Calculated properties

[PBEsol on r2SCAN+rVV10 geometries] Pca2_1 HfO₂ (111) slab in vacuum (5 cation layers), polar axis along c, 1×2 cell, F⁻ adsorption on the positive face and F-for-O substitution on the negative face, 1 of each per 90 Å² cell (remark: not checked against measurements; includes the effect of the field from its faces' net charge): surface excess energy per unit area, averaged over the top and bottom surfaces and referenced to the crystal and free HF and H₂O at 0 K = 1.095 J m-2, ΔE vs. bulk m-phase (P21/c) and free HF and H₂O at 0 K = 366.9 meV per cation, surface charge-pair formation energy E_f with respect to the clean film (per pair, HF in, H₂O out, favorable if negative) = -3.670 eV